Simulation summary

Formula; Symmetry; Case; Functional; Remark; Result
Cs2ZrI6; Fm-3m; -; DFT (PBEsol); -; "lowest ω_opt(Γ) (< 0 if imaginary) 12.89 1/cm; ⟨ε_∞⟩ 4.797; directionally averaged long-wavelength refractive index 2.190; birefringence n_∥ − n_⊥ relative to the optic axis 0.000"
PdNi4; R-3m, #166; spin-unpolarized; DFT (PBE); doubtful: it includes the strain energy of another functional's geometry; energy with respect to the ferromagnetically initialized state 68.01 meV per Ni atom
HfZr4Ti3Si8; Pm; +1.5% biaxial strain in the (001) plane, other dimensions held; PET-MAD-S 1.6 (machine-learned potential); -; "strain energy E_s 7.242 meV/atom; mean in-plane normal stress in the tension-positive convention 4.546 GPa"
ordered Sc0.2Ga0.4Al0.4N; R3m, #160; -; SevenNet-l3i5 (machine-learned potential); -; incompressibility 173 GPa